DFT results

crystal  case  theory  remark  E_ads − E_ads(clean surface), positive if weaker [eV]
Rh(acac)(CO)2 adsorbed on Rh(211) precovered with 1.7 acac per nm²  1.78 nm² cell, acac: acetylacetonate  rev-vdW-DF2  this method missed its lab check on clean surfaces; an adsorbed state may be short-lived; it binds differently on the clean surface  0.97
HI adsorbed on the (0001) face of ruthenium with an existing adlayer of 1.9 EtCp/nm²  1.59 nm² cell  rev-vdW-DF2  this method missed its lab check on clean surfaces; an adsorbed state may be short-lived; the clean surface's cell may differ in width  0.09
AlH(CH3) adsorbed on Al-terminated Al3Ti(110) precovered with 15.0 F per nm²  1.4 nm² cell  r2SCAN+rVV10//rev-vdW-DF2  the same calculation in rev-vdW-DF2 missed its lab check on clean surfaces; the surface itself rearranges; the layer has a lower arrangement that the search missed; may include a further rebuilding of the surface; it binds differently on the clean surface  0.01
atomic N adsorbed on Mo(110) precovered with 1.1 PhMe per nm²  1.75 nm² cell  rev-vdW-DF2  this method missed its lab check on clean surfaces; the clean surface's cell may differ in width  -0.05